Relaxed structures from a DFT study of Na on Cd's site at the Te core of the 30° Shockley partial in CdTe (F-43m)

They can include metastable forms and reference structures, such as a clean host or a free molecule. Learned potentials proposed many of the starting structures, and made any amorphous part.

The defect in the dipole's cell (Cd287NaTe288, charge +1), relaxed in r2SCAN:
576
Lattice="24.8616 -22.7179 1.0841 23.4425 22.7179 -1.3517 0 0 18.5481" pbc="T T T"
Cd 33.184 11.872 -0.652
Cd 17.091 11.758 -0.561
Te 17.127 14.618 -0.555
Te 27.885 7.09 -0.457
Cd 22.487 7.996 -0.452
Cd 30.542 8.062 -0.526
Te 22.476 10.839 -0.49
Te 30.524 10.888 -0.544
Cd 25.151 11.795 -0.485
Te 25.171 14.633 -0.457
Cd 19.82 15.548 -0.473
Cd 27.846 15.606 -0.492
Cd 27.958 4.261 -0.364
Te 19.884 18.399 -0.388
Te 27.892 18.439 -0.404
Cd 22.579 19.364 -0.366
Te 22.931 -0.487 -0.102
Te 30.877 -0.504 -0.133
Cd 25.575 0.477 -0.125
Cd 33.489 0.515 -0.131
Cd 23.079 -3.319 0.072
Cd 31.107 -3.342 0.103
Te 20.43 -4.293 0.173
Te 36.623 -4.207 0.199
Cd 36.602 -7.092 0.314
Cd 15.128 -3.526 0.268
Te 17.819 -8.129 0.412
Cd 12.427 -7.048 0.645
Cd 39.335 -3.389 0.608
Te 9.756 -8.028 0.753
Te 12.421 -4.234 0.75
Cd 7.124 -3.281 0.886
Te 39.596 -0.511 0.917
Te 47.59 -0.509 0.855
Cd 44.944 0.457 0.92
Te 7.211 -0.452 1.029
Cd 4.575 0.502 1.09
Na 13.003 0.214 1.283
Te 4.86 3.332 1.318
Cd 7.579 4.258 1.338
Cd 39.951 4.365 1.328
Te 7.648 7.112 1.423
Te 39.928 7.166 1.416
Te 13.073 3.253 1.495
Cd 10.358 8.005 1.525
Cd 37.236 0.753 1.572
Te 37.248 3.508 1.641
Cd 34.536 8.128 1.634
Cd 13.068 11.793 1.626
Te 15.765 7.03 1.709
Te 34.535 10.939 1.655
Cd 15.723 4.158 1.768
Te 31.898 7.117 1.789
Cd 18.438 7.978 1.812
Te 18.444 10.832 1.765
Te 26.501 10.858 1.831
Cd 21.126 11.771 1.827
Cd 29.169 11.823 1.778
Te 21.156 14.618 1.848
Te 29.177 14.651 1.816
Te 21.262 3.292 1.923
Cd 31.934 4.297 1.869
Te 23.855 7.072 1.871
Cd 26.523 8.024 1.861
Cd 23.838 15.575 1.865
Cd 26.577 19.397 1.924
Te 29.308 3.297 1.964
Cd 23.93 4.235 1.96
Te 23.895 18.416 1.951
Te 26.897 -0.492 2.206
Te 34.868 -0.501 2.201
Cd 21.522 0.469 2.173
Cd 29.541 0.475 2.179
Te 18.879 -0.49 2.262
Cd 24.393 -18.452 2.44
Te 24.409 -4.265 2.405
Te 32.496 -4.255 2.436
Cd 19.029 -3.322 2.447
Cd 27.074 -3.326 2.38
Te 21.71 -19.432 2.519
Te 24.469 -15.616 2.53
Cd 27.154 -14.659 2.49
Te 27.176 -11.816 2.52
Cd 29.861 -10.881 2.524
Te 29.852 -8.032 2.488
Cd 24.472 -7.1 2.493
Cd 32.537 -7.115 2.535
Cd 35.189 -3.37 2.482
Cd 19.184 -14.658 2.639
Te 35.24 -11.846 2.599
Cd 21.836 -10.874 2.582
Te 37.949 -8.05 2.646
Te 21.804 -8.046 2.571
Te 19.168 -11.843 2.704
Cd 16.444 -7.119 2.693
Te 16.4 -4.31 2.662
Cd 40.648 -7.161 2.846
Cd 13.774 -10.856 2.857
Te 13.768 -8.041 2.928
Te 40.704 -4.294 2.924
Cd 43.42 -3.377 3.018
Cd 8.403 -7.092 3.078
Cd 11.087 -3.215 3.142
Te 8.435 -4.276 3.174
Te 43.6 -0.528 3.232
Cd 40.99 0.505 3.241
Te 3.253 -0.479 3.407
Te 11.046 -0.456 3.414
Cd 8.475 0.511 3.4
Cd 0.604 0.471 3.457
Te 41.183 3.309 3.631
Te 8.914 3.338 3.659
Cd 38.588 8.112 3.745
Cd 11.689 4.179 3.752
Te 11.686 7.055 3.854
Te 35.9 7.212 3.942
Cd 35.853 4.417 3.972
Cd 14.383 7.954 4.013
Te 14.406 10.829 3.956
Cd 33.178 11.865 3.982
Te 14.864 -0.602 4.115
Te 17.191 3.247 4.105
Te 19.81 7.054 4.138
Cd 30.538 8.057 4.111
Te 22.477 10.84 4.148
Te 30.519 10.883 4.092
Cd 17.09 11.761 4.079
Te 17.127 14.621 4.085
Cd 27.847 15.605 4.141
Te 33.282 3.321 4.196
Cd 19.852 4.206 4.224
Te 27.882 7.085 4.181
Cd 22.485 7.997 4.186
Cd 25.153 11.795 4.152
Te 25.173 14.633 4.18
Cd 19.82 15.551 4.169
Te 27.895 18.437 4.23
Te 25.297 3.295 4.292
Cd 27.95 4.255 4.274
Te 19.884 18.401 4.254
Cd 22.58 19.364 4.28
Te 22.87 -0.487 4.504
Te 30.878 -0.503 4.515
Cd 25.52 0.469 4.498
Cd 33.49 0.518 4.511
Cd 17.395 0.419 4.581
Cd 28.388 -18.44 4.719
Te 28.432 -4.264 4.711
Cd 23.029 -3.316 4.704
Cd 31.107 -3.342 4.743
Te 25.698 -19.413 4.753
Cd 20.429 -18.452 4.85
Te 28.483 -15.599 4.805
Cd 31.177 -14.66 4.821
Te 31.211 -11.809 4.843
Cd 25.84 -10.879 4.843
Te 25.816 -8.039 4.816
Cd 28.493 -7.108 4.804
Te 20.369 -4.258 4.785
Te 36.626 -4.208 4.835
Cd 23.155 -14.66 4.857
Te 23.162 -11.825 4.899
Cd 33.904 -10.887 4.908
Te 33.916 -8.024 4.861
Cd 20.441 -7.085 4.879
Cd 36.605 -7.093 4.95
Te 20.477 -15.625 4.954
Cd 17.808 -10.879 5.011
Te 17.785 -8.06 5.009
Cd 15.047 -3.229 5.007
Te 15.124 -11.794 5.163
Cd 39.337 -3.39 5.244
Cd 12.422 -7.098 5.265
Te 9.742 -8.037 5.385
Te 12.423 -4.293 5.381
Cd 7.132 -3.296 5.499
Te 47.595 -0.51 5.514
Te 39.598 -0.511 5.552
Cd 44.946 0.45 5.565
Te 7.152 -0.464 5.702
Cd 12.673 0.344 5.657
Cd 4.528 0.513 5.757
Te 4.849 3.34 5.954
Cd 7.564 4.279 5.954
Cd 39.955 4.374 5.964
Te 13.026 3.201 6.097
Te 7.64 7.127 6.064
Te 39.93 7.177 6.051
Cd 37.242 0.76 6.207
Cd 10.348 8.022 6.153
Te 37.252 3.514 6.277
Te 15.735 6.985 6.346
Cd 34.532 8.125 6.271
Te 34.53 10.936 6.292
Cd 13.069 11.794 6.263
Cd 15.73 4.1 6.374
Te 31.893 7.113 6.428
Cd 18.41 7.951 6.442
Te 18.435 10.811 6.402
Cd 29.173 11.83 6.415
Cd 31.927 4.292 6.507
Te 23.856 7.073 6.508
Cd 26.524 8.026 6.498
Te 26.505 10.861 6.468
Cd 21.117 11.76 6.463
Te 21.156 14.61 6.486
Te 29.186 14.66 6.451
Cd 23.839 15.571 6.503
Te 21.259 3.293 6.558
Te 29.299 3.292 6.602
Cd 23.924 4.236 6.597
Te 23.905 18.413 6.591
Cd 26.59 19.393 6.562
Te 26.855 -0.491 6.836
Te 34.878 -0.501 6.836
Cd 21.489 0.464 6.792
Cd 29.505 0.468 6.812
Te 18.844 -0.475 6.875
Te 24.379 -4.258 7.033
Cd 27.05 -3.324 7.012
Cd 24.395 -18.455 7.08
Cd 27.159 -14.663 7.13
Te 29.86 -8.036 7.124
Cd 24.458 -7.093 7.128
Te 32.503 -4.257 7.072
Cd 35.194 -3.371 7.119
Cd 18.991 -3.299 7.085
Te 21.714 -19.44 7.157
Te 24.475 -15.62 7.166
Te 27.184 -11.821 7.156
Te 35.238 -11.834 7.238
Cd 21.825 -10.858 7.214
Cd 29.867 -10.885 7.163
Te 21.784 -8.028 7.2
Cd 32.542 -7.117 7.171
Cd 19.175 -14.618 7.273
Te 19.147 -11.798 7.331
Te 37.949 -8.05 7.285
Cd 16.43 -7.099 7.316
Te 16.365 -4.292 7.292
Cd 13.771 -10.865 7.495
Cd 40.648 -7.16 7.485
Te 13.763 -8.052 7.564
Te 40.702 -4.294 7.563
Cd 8.412 -7.076 7.709
Cd 43.417 -3.377 7.659
Cd 11.12 -3.262 7.7
Te 8.447 -4.254 7.807
Te 43.595 -0.528 7.874
Cd 40.986 0.506 7.878
Te 11.193 -0.45 7.954
Cd 8.569 0.509 7.957
Te 3.266 -0.484 8.089
Cd 0.616 0.471 8.117
Te 8.902 3.335 8.278
Te 41.182 3.31 8.266
Cd 11.647 4.187 8.364
Cd 38.592 8.113 8.383
Te 11.685 7.053 8.474
Cd 35.854 4.418 8.607
Te 35.902 7.214 8.578
Cd 14.387 7.949 8.649
Te 14.405 10.821 8.594
Cd 33.174 11.862 8.618
Te 17.192 3.246 8.74
Cd 30.532 8.055 8.748
Te 30.515 10.881 8.73
Cd 17.091 11.753 8.715
Te 17.127 14.614 8.722
Te 33.284 3.321 8.83
Te 19.805 7.057 8.772
Te 27.876 7.08 8.82
Cd 22.483 7.997 8.819
Te 22.477 10.84 8.784
Cd 25.153 11.798 8.787
Te 25.182 14.637 8.817
Cd 19.82 15.546 8.805
Cd 27.858 15.61 8.777
Te 14.926 -0.602 8.877
Te 25.285 3.289 8.931
Cd 19.855 4.213 8.852
Cd 27.94 4.249 8.913
Te 19.886 18.397 8.89
Te 27.921 18.445 8.869
Cd 22.581 19.36 8.915
Te 30.881 -0.507 9.132
Cd 25.475 0.46 9.135
Cd 33.491 0.518 9.138
Te 22.814 -0.483 9.152
Cd 17.457 0.428 9.221
Te 28.431 -4.268 9.331
Cd 23.01 -3.312 9.34
Te 25.703 -19.413 9.395
Cd 28.394 -18.443 9.364
Te 25.819 -8.044 9.438
Cd 28.495 -7.111 9.434
Te 20.343 -4.249 9.42
Cd 31.106 -3.345 9.374
Cd 20.429 -18.454 9.48
Te 28.482 -15.601 9.45
Cd 23.157 -14.663 9.488
Cd 31.174 -14.661 9.47
Te 23.163 -11.83 9.518
Te 31.211 -11.811 9.488
Cd 25.841 -10.883 9.473
Cd 33.901 -10.884 9.549
Te 33.915 -8.022 9.501
Cd 20.427 -7.079 9.515
Te 36.626 -4.209 9.474
Te 20.477 -15.627 9.569
Cd 36.604 -7.094 9.589
Cd 15.04 -3.254 9.642
Cd 17.798 -10.838 9.651
Te 17.754 -8.014 9.661
Te 15.126 -11.791 9.802
Cd 12.412 -7.109 9.889
Cd 39.336 -3.389 9.883
Te 9.733 -8.037 10.022
Te 12.414 -4.297 9.994
Cd 7.158 -3.288 10.144
Te 39.593 -0.511 10.189
Te 47.585 -0.513 10.156
Cd 44.94 0.457 10.204
Te 7.308 -0.453 10.325
Cd 12.759 0.462 10.251
Cd 4.65 0.491 10.394
Te 4.869 3.328 10.593
Cd 7.577 4.26 10.606
Cd 39.95 4.368 10.601
Te 13.007 3.278 10.725
Te 7.646 7.109 10.704
Te 39.927 7.17 10.688
Cd 37.235 0.755 10.844
Cd 10.348 8.015 10.783
Te 37.248 3.51 10.912
Cd 34.535 8.128 10.905
Te 34.534 10.94 10.926
Cd 13.069 11.79 10.901
Cd 15.731 4.116 10.988
Te 15.739 6.99 10.992
Te 18.436 10.808 11.041
Cd 31.932 4.295 11.14
Te 23.844 7.062 11.145
Te 31.897 7.115 11.061
Cd 18.418 7.949 11.084
Cd 26.513 8.021 11.135
Te 26.5 10.857 11.105
Cd 21.118 11.759 11.1
Cd 29.169 11.83 11.052
Te 21.158 14.609 11.122
Te 29.189 14.662 11.091
Cd 23.841 15.57 11.139
Te 21.237 3.278 11.197
Te 29.305 3.293 11.235
Cd 23.911 4.223 11.239
Te 23.909 18.412 11.224
Cd 26.594 19.392 11.195
Te 26.887 -0.499 11.433
Cd 29.531 0.47 11.433
Te 34.868 -0.502 11.471
Cd 21.44 0.452 11.464
Te 24.396 -4.27 11.644
Cd 27.063 -3.332 11.638
Te 18.773 -0.5 11.591
Cd 24.396 -18.454 11.72
Te 32.497 -4.257 11.707
Te 21.712 -19.433 11.793
Te 24.47 -15.618 11.803
Cd 27.153 -14.661 11.771
Te 27.177 -11.819 11.794
Cd 21.835 -10.878 11.84
Cd 29.861 -10.883 11.802
Te 21.798 -8.05 11.809
Te 29.854 -8.034 11.761
Cd 24.468 -7.105 11.752
Cd 32.537 -7.116 11.81
Cd 35.189 -3.371 11.755
Cd 19.016 -3.326 11.754
Cd 19.179 -14.649 11.893
Te 19.161 -11.832 11.929
Te 35.238 -11.841 11.873
Te 37.948 -8.054 11.922
Cd 16.404 -7.059 11.985
Te 16.338 -4.223 11.991
Cd 13.778 -10.864 12.133
Cd 40.647 -7.163 12.121
Te 13.753 -8.046 12.2
Te 40.702 -4.296 12.2
Cd 43.417 -3.379 12.293
Cd 11.158 -3.319 12.344
Cd 8.417 -7.074 12.353
Te 8.467 -4.246 12.459
Te 43.589 -0.529 12.509
Cd 40.981 0.506 12.515
Te 11.389 -0.481 12.557
Cd 8.708 0.483 12.628
Te 3.292 -0.484 12.689
Cd 0.638 0.471 12.737
Te 8.93 3.318 12.926
Te 41.181 3.309 12.903
Cd 11.649 4.224 13.039
Cd 38.585 8.104 13.02
Te 11.685 7.077 13.117
Cd 35.852 4.412 13.244
Te 35.897 7.207 13.214
Te 14.406 10.823 13.233
Cd 14.391 7.953 13.299
Cd 33.172 11.854 13.253
Te 17.139 3.189 13.394
Te 19.787 7.02 13.416
Cd 30.536 8.054 13.382
Te 22.469 10.824 13.421
Te 30.512 10.88 13.365
Cd 17.092 11.756 13.353
Cd 25.145 11.789 13.424
Te 17.127 14.616 13.358
Cd 19.821 15.547 13.44
Cd 27.853 15.605 13.416
Te 33.281 3.319 13.467
Cd 19.827 4.17 13.496
Cd 27.953 4.256 13.545
Te 27.88 7.085 13.452
Cd 22.466 7.978 13.457
Te 25.177 14.629 13.454
Te 19.886 18.398 13.525
Te 27.912 18.44 13.504
Cd 22.582 19.362 13.547
Te 25.3 3.292 13.563
Te 22.922 -0.503 13.722
Cd 25.565 0.469 13.741
Te 30.874 -0.505 13.772
Cd 33.486 0.515 13.777
Te 25.713 -19.413 14.031
Cd 28.406 -18.449 14.003
Te 20.408 -4.307 14.031
Te 28.429 -4.265 13.969
Cd 23.059 -3.332 13.965
Cd 31.105 -3.343 14.011
Cd 17.588 0.447 14.005
Cd 20.427 -18.451 14.119
Te 28.484 -15.605 14.084
Cd 23.152 -14.663 14.127
Cd 31.176 -14.665 14.106
Te 31.209 -11.814 14.123
Cd 25.836 -10.88 14.112
Te 25.814 -8.041 14.076
Te 33.913 -8.026 14.137
Cd 20.459 -7.136 14.14
Cd 28.491 -7.108 14.073
Te 36.623 -4.209 14.109
Te 20.472 -15.624 14.209
Te 23.158 -11.828 14.159
Cd 33.901 -10.89 14.185
Te 17.798 -8.11 14.23
Cd 36.601 -7.094 14.223
Cd 17.815 -10.928 14.253
Te 15.119 -11.801 14.442
Cd 15.087 -3.549 14.442
Cd 12.411 -7.147 14.544
Cd 39.333 -3.391 14.518
Te 9.727 -8.046 14.667
Te 12.395 -4.329 14.67
Cd 7.147 -3.287 14.792
Te 39.591 -0.512 14.826
Te 47.591 -0.511 14.772
Cd 44.944 0.456 14.833
Te 7.309 -0.454 14.925
Cd 4.652 0.494 14.998
Cd 12.393 0.481 15.04
Te 15.078 -0.715 15.13
Te 4.88 3.328 15.231
Cd 39.95 4.366 15.238
Cd 7.596 4.251 15.264
Te 7.649 7.104 15.337
Te 39.927 7.168 15.324
Te 12.99 3.261 15.374
Cd 10.35 8.015 15.443
Cd 37.233 0.754 15.479
Te 37.247 3.509 15.55
Cd 34.53 8.115 15.544
Cd 13.066 11.796 15.537
Te 15.73 6.968 15.632
Te 34.521 10.925 15.565
Cd 15.737 4.087 15.689
Te 31.891 7.111 15.699
Cd 18.406 7.942 15.724
Te 18.433 10.801 15.676
Te 26.501 10.861 15.742
Cd 21.114 11.754 15.736
Cd 29.17 11.823 15.692
Te 29.176 14.652 15.731
Te 21.273 3.296 15.831
Cd 31.931 4.291 15.779
Te 23.857 7.08 15.779
Cd 26.528 8.028 15.77
Te 21.155 14.605 15.757
Cd 23.837 15.569 15.774
Cd 26.586 19.394 15.83
Te 29.304 3.293 15.872
Cd 23.941 4.249 15.869
Te 23.903 18.411 15.859
Te 19.138 -0.561 16.138
Te 26.88 -0.491 16.093
Te 34.867 -0.503 16.108
Cd 21.736 0.505 16.068
Cd 29.528 0.469 16.079
Te 24.404 -4.267 16.295
Te 32.496 -4.257 16.344
Cd 27.07 -3.323 16.28
Te 21.714 -19.434 16.428
Cd 24.397 -18.454 16.353
Te 24.469 -15.618 16.439
Cd 27.153 -14.661 16.404
Te 27.176 -11.818 16.43
Cd 29.861 -10.883 16.438
Te 29.853 -8.033 16.397
Cd 24.469 -7.103 16.396
Cd 32.537 -7.117 16.446
Cd 19.116 -3.392 16.38
Cd 35.189 -3.372 16.392
Cd 19.178 -14.645 16.538
Te 35.237 -11.84 16.512
Cd 21.829 -10.882 16.485
Te 21.799 -8.052 16.465
Te 19.153 -11.828 16.584
Te 37.947 -8.049 16.557
Cd 16.474 -7.362 16.609
Te 16.549 -4.552 16.601
Cd 13.76 -10.884 16.78
Cd 40.646 -7.16 16.757
Te 40.701 -4.293 16.835
Te 13.749 -8.07 16.858
Cd 43.417 -3.376 16.928
Cd 8.402 -7.095 17.002
Cd 11.078 -3.272 16.985
Te 8.423 -4.276 17.102
Te 43.593 -0.527 17.141
Cd 40.983 0.505 17.151
Te 3.282 -0.481 17.295
Te 11.217 -0.508 17.339
Cd 8.617 0.479 17.291
Cd 0.629 0.472 17.359
Te 41.181 3.308 17.54
Te 8.936 3.317 17.577
Cd 38.586 8.098 17.659
Cd 11.691 4.173 17.762
Te 11.687 7.051 17.757
Te 15.254 -0.76 17.91
Cd 35.853 4.41 17.883
Te 35.897 7.205 17.853
Cd 14.381 7.957 17.935
Te 14.405 10.829 17.864
Te 17.2 3.226 18.039
Te 19.81 7.053 18.048
Te 33.281 3.319 18.106
Cd 19.865 4.21 18.135
Te 25.305 3.299 18.201
Cd 17.79 0.451 18.388
Cd 28.401 -18.445 18.633
Te 28.43 -4.263 18.611
Te 25.708 -19.412 18.665
Te 28.484 -15.602 18.717
Cd 31.178 -14.665 18.738
Cd 25.836 -10.88 18.75
Te 25.815 -8.039 18.719
Cd 28.492 -7.107 18.711
Cd 20.427 -18.453 18.754
Cd 23.152 -14.663 18.765
Te 23.158 -11.828 18.802
Te 31.209 -11.813 18.757
Cd 33.901 -10.888 18.826
Te 33.913 -8.025 18.774
Cd 20.463 -7.122 18.795
Te 20.473 -15.626 18.85
Cd 17.826 -10.943 18.938
Te 15.125 -11.808 19.08
